{"compound": "HZO", "space_group": "Pc", "system": "hydrogen–tantalum defect pair (H_i–Ta_Hf), polar orthorhombic phase, Hf and Zr in alternate (001) planes, charge +1, spin 1/2, about C1 symmetry, nucleus: Ta with 7 O at 2.01 to 2.31 Å, part of the defect and with the most spin", "method": "DD-PBE0 on HSE06 geometries", "remark": "transition-metal guests' couplings missed their lab check; this charge is never the stable one; much of the isotropic part may be the PAW potential's error; the PAW potential made test molecules' isotropic parts too large; the orbital term is left out, and may be large; the isotropic part lacks core polarization", "isotropic hyperfine coupling constant of ¹⁸¹Ta [MHz]": -505}
{"compound": "monoclinic hafnium oxide", "space_group": "P2_1/c", "system": "tantalum–scandium defect pair (TaHf–ScHf), charge -1, spin 1/2, about C1 symmetry, nucleus: Ta with 7 O at 2.01 to 2.24 Å, part of the defect and with the most spin", "method": "DD-PBE0 on HSE06 geometries", "remark": "transition-metal guests' couplings missed their lab check; much of the isotropic part may be the PAW potential's error; the PAW potential made test molecules' isotropic parts too large; the orbital term is left out, and may be large; the isotropic part lacks core polarization", "isotropic hyperfine coupling constant of ¹⁸¹Ta [MHz]": -537}